Simulation summary

## MgIn2SiN4 (space group I-42m)
r2SCAN results
enthalpy of formation: -0.7 eV/atom